DFT results

Within DFT (r2SCAN), BaCoCu2O4 (P4/mmm) (remark: doubtful: the run may have ended in a false, metastable or unconverged electronic or spin state) is found to have a minimum optical phonon frequency ω_min at the Γ point (imaginary modes negative) of -348.4 cm⁻¹.